First-principles data

compound; symmetry; theory; high-frequency dielectric constant; n; birefringence Δn; normal-incidence reflectance below the band gap; electronic dipole polarizability [Å³ per formula unit]
monoclinic SrMg₃TiN₄; Cm, #8; DFT-HSE06; 5.26; 2.29; 0.067; 0.154; 16.9